First-principles data

At the ωB97M-V/SMD//B3LYP-D4 with no outer waters level, the neutral complex [Zn(C5H7O2)2(H2O)2] in water (octahedral, singlet, ligand bound by 4 carbonyl O; ligand, in any protonation state: acetylacetonate) shows a lowest Wiberg bond order from Zn to the ligand's carbonyl O of 0.12, a highest Wiberg bond order from Zn to the ligand's carbonyl O of 0.14 and a WBI(Zn–OH₂) of 0.08.